1. Ca2LaRuO6 [R-3], Re atom occupying a Ru lattice site, site fraction 1/4: DFT-HSE06 (remark: doubtful) theoretical widest gap near the Fermi level 0.914 eV, theoretical gap between filled and empty levels 0.000 eV, net spin moment of the cell 7 μB, largest spin moment on one atom 2.059 μB
2. K3BiO4 [P-1], neutral O interstitial, 32-atom supercell: DD-RSH-CAM theoretical widest gap near the Fermi level 4.992 eV, theoretical gap between filled and empty levels 4.992 eV